Computed values

| formula | symmetry | system | functional | remark | result |
|---|---|---|---|---|---|
| amorphous In-Ga-Zn oxide (In:Ga:Zn = 5:1:3) | - | O atom (neighbours Ga at 1.85 Å (which has 4 O), Zn at 2.04 Å (4 O), In at 2.11 Å (5 O), Zn at 2.26 Å (4 O); 3.52 Å from the defect) at an O vacancy (charge +2; the missing O was bonded to 1 In, 1 Ga and 1 Zn; nearest metals Ga at 1.8 Å, Zn at 2.1 Å, In at 2.4 Å, Zn at 3.3 Å and In at 3.4 Å), 1 eV broadening, energy scale calibrated to ZnO's measured peak | r²SCAN with half a core hole | not checked against measurements; a learned potential made the glass | O K-edge XANES peak height (absolute cross section, peak 1 of 3) 1.31 Mb; O K-edge XANES peak height (absolute cross section, 2nd of 3 peaks) 0.60 Mb; O K-edge XANES peak cross-section (peak 3 of 3) 0.55 Mb |
| InGaZnO4 (R3m) doped with titanium to 4.9×10²⁰ atoms/cm³ (4% of the indium sites) | - | crystal with separate Ga and Zn layers, neutral dopants in a periodic supercell, undoped r2SCAN lattice parameters, without SOC | LAK on r²SCAN geometries | not checked against measurements | Fermi energy referenced to the CBM (RBA, dopant-free host, same electron density) 0.762 eV; rigid-band DOS at EF of the host at the same n-type carrier concentration 1.2e+21 per eV per cm³ |
| single Ru adatom on 1 ML pseudomorphic Ru/Pt(111) | - | - | r²SCAN+rVV10 | not checked against measurements; the slab's magnetism may be an artefact; the added element's arrangement is assumed | lowest hopping diffusion barrier 0.515 eV; barrier for replacement of a surface-layer atom by the adatom (exchange process) 1.118 eV |
| Si3Ge:O (P-4m2, [O] = 7.5×10²⁰ cm⁻³, 2.08% of Si sites) | - | ordered alloy host, neutral dopants in a periodic supercell, site with 2 Si and 2 Ge neighbors, lattice fixed at undoped r2SCAN values, C2v site | r2SCAN meta-GGA | not checked against measurements | mean nearest-neighbour distance of oxygen 2.390 Å; smallest interatomic separation between O and its nearest neighbors (NN) 1.693 Å; longest bond distance from O to its first coordination shell 3.087 Å; off-centre displacement of oxygen 1.07 Å; average distance from the original host atom to its nearest neighbors before substitution 2.379 Å; mean linear eigenstrain of the cell -0.271 % |
| interstitial O near the interface of HfO2 on Ge(001) | - | 0.5 Å into the Ge from interface 1, the upper (001) face of Ge against HfO2, bonded to 2 Ge at charge +2, bonded to 1 Ge + 1 Hf at charge -2 | TASK | one site in one model; includes a wider rearrangement of the stack; not converged with the cell's size; the same calculation in HSE06 missed its lab check | (+2/0) charge transition level above the Ge VBM 0.18 eV |
| cubic Sc2O3 | - | interstitial hydrogen (H(i)), total spin moment of 0 μB in the +1 charge state and 1 μB in the 0 charge state | r2SCAN meta-GGA | one charge is never the lowest (negative U); one vibration describes it poorly; from an extrapolated curve; such values missed their lab check | S (q = 0, from the q = +1 geometry) 46 |
| amorphous mixed oxide of indium, gallium and zinc in the atomic proportions 10:1:1 | - | In atom (bonded to 6 O at 2.12 to 2.50 Å) (the higher in coupling of 2 such), pristine, quenched model 6 | r²SCAN with semicore states | such values missed their lab check, which had only other elements; a learned potential made the glass | C_Q(¹¹⁵In) 165 MHz |
| clean GaAs(110) surface | - | reaction Ga(CH3)3(g) → Ga(CH3)2* + CH3* (dissociative adsorption; Ga(CH3)2 goes to the Bi atom and CH3 to the Ga atom) at two bonded surface atoms (bare Ga and bare Bi), lateral cell area of 1.35 nm² | rev-vdW-DF2//r²SCAN+rVV10 | not checked against measurements | adsorption energy of the reactant before it reacts (negative values mean binding) -0.37 eV; reaction energy ΔE, separated reactants → product -0.88 eV |
| GaSb | F-43m, #216 | Ga-site Si in the core of the 90° Ga-core Shockley partial, Burgers vector 1/6⟨112⟩, line along ⟨110⟩, glide plane (111), core structure: glide set, with the double-period reconstruction, one defect per 17.3 Å of line | r2SCAN meta-GGA | this method missed its lab check in Si; includes the potential of a charged line, which depends on the cell | defect–dislocation binding energy at EF = EV + 0.07 eV, positive for attraction 0.55 eV; defect–dislocation binding energy at EF = EV + 0.37 eV, positive for attraction 0.55 eV |
| (100)-oriented Si slab with a 2×1 reconstruction and every dimer atom singly terminated by Br | - | one impact of a neutral 25 eV Ar atom, impact along the surface normal, aimed at 0.1 Å from the centre of the broadest gap between the top-lying atoms, b = 1.90 Å relative to Si 1.2 Å below the top and b = 0.15 Å relative to Si 2.5 Å below the top, slab at 0 K, at the peak of the force on the projectile | r²SCAN molecular dynamics | one trajectory, not a mean | force felt by the impacting particle 25.4 eV/Å; projectile–Si nearest-neighbor distance 1.62 Å; projectile's kinetic energy 4.53 eV |
| dissociation of adsorbed CH3CH(CH3)OH into adsorbed CH3CH(CH2)OH and H on F-precovered Ru(0001) (11.8 F atoms per nm²) | - | lateral cell area: 1.02 nm² | harmonic transition-state theory on RPBE//rev-vdW-DF2 | the barrier may be too high, as the path starts above the reactants' lowest state; may be too fast, as any rise to the separated fragments isn't counted | base-10 logarithm of the forward reaction rate constant in s⁻¹ at 200 °C -8.8; base-10 logarithm of the forward reaction rate constant in s⁻¹ at 300 °C -5.1; base-10 logarithm of the forward reaction rate constant in s⁻¹ at 400 °C -2.5 |
| the fourth intermediate in the aqueous cleavage of the Si-N bond of SiF3-NHSi(CH3)3 (a cluster model of SiCN) by water (helped by H3PO4) | - | 3 further explicit waters, etchant at 1 mol/L, associative path; at this point: adduct | ωB97M-V/SMD//B3LYP-D4 | - | Wiberg index of the scissile Si–N bond to the leaving group 0.56; net atomic charge of the silicon centre from intrinsic atomic orbitals 1.98 e; IAO charge q(N) of the leaving atom -0.94 e; Si-O WBO (newly formed bond) 0.74 |